Computed values

formula, symmetry, case, functional, remark, result
4H-carborundum, -, "substitutional P impurity at the Si site paired with a substitutional vanadium impurity at the Si site, 4H polytype, charge +1, spin 1/2, on the quasi-cubic site of Si and the quasi-cubic site of Si, about C1 symmetry, nucleus: Si with 4 C at 1.87 to 1.89 Å, 3.1 Å from the atom with the most spin", DD-PBE0 on HSE06 geometries, -, Voronoi spin population of the atom 0.009 electrons
monoclinic hafnium(IV) oxide, -, "substitutional Nb impurity at the Hf site paired with a substitutional Sc impurity at the Hf site, charge -1, spin 1/2, about C1 symmetry, nucleus: Hf with 7 O at 2.02 to 2.26 Å, 3.39 Å from the atom with the most spin", HSE06, -, Voronoi spin population of the atom 0.007 electrons; integrated s spin density inside the atomic PAW sphere 0.001 electrons; integrated d spin density inside the atomic PAW sphere 0.006 electrons
ordered Hf0.5Zr0.5O2, No. 7, "substitutional Rh impurity at the Hf site, polar orthorhombic phase, Hf and Zr in alternate (001) planes, charge -2, spin 1/2, about C1 symmetry, nucleus: Hf with 7 O at 2.07 to 2.24 Å, 3.55 Å from the atom with the most spin", r2SCAN on HSE06 geometries, -, Voronoi spin population of the atom 0.000 electrons
zircon-type ZrSiO4, -, "substitutional F impurity at the O site paired with a substitutional F impurity at the O site, charge +1, spin 1/2, about C2 symmetry, nucleus: Zr with 6 O at 2.14 to 2.33 Å and 2 F at 2.32 Å, with the most spin", HSE06, this charge is never the stable one, Voronoi spin population of the atom 0.740 electrons; integrated s spin density inside the atomic PAW sphere 0.066 electrons; site-projected net spin of p character (PAW sphere) -0.004 electrons; integrated d spin density inside the atomic PAW sphere 0.590 electrons; f component of the site's PAW-sphere spin magnetisation 0.001 electrons
zincblende gallium monoarsenide, No. 216, "Ti interstitial defect, charge +2, spin 1, about C3v symmetry, nucleus: Ga with 4 As at 2.36 to 2.53 Å and 1 Ti at 2.71 Å, 2.71 Å from the atom with the most spin", HSE06, -, Voronoi spin population of the atom 0.021 electrons; integrated s spin density inside the atomic PAW sphere -0.001 electrons; site-projected net spin of p character (PAW sphere) 0.006 electrons; integrated d spin density inside the atomic PAW sphere 0.002 electrons
diamond cubic elemental silicon, No. 227, "Pt substitutional paired with a Na interstitial defect, charge 0, spin 1/2, about C1 symmetry, nucleus: Si with 4 Si at 2.35 to 2.50 Å and 1 Na at 2.74 Å, 3.89 Å from the atom with the most spin", HSE06, the ground state is unsure, Voronoi spin population of the atom 0.036 electrons; integrated s spin density inside the atomic PAW sphere 0.003 electrons; site-projected net spin of p character (PAW sphere) 0.011 electrons; integrated d spin density inside the atomic PAW sphere 0.001 electrons
w-aluminium nitride, -, "substitutional Hf impurity at the Al site paired with a substitutional Y impurity at the Al site, charge -1, spin 1, about Cs symmetry, nucleus: Hf with 5 N at 2.08 to 2.85 Å, part of the defect and with the most spin", PBEsol on HSE06 geometries, -, Voronoi spin population of the atom 0.584 electrons
quartz (silicon(IV) oxide), No. 154, "Ir interstitial defect, charge +2, spin 1/2, about C1 symmetry, nucleus: Ir with 5 O at 2.01 to 2.47 Å, part of the defect and with the most spin", DD-PBE0 on HSE06 geometries, -, Voronoi spin population of the atom 0.874 electrons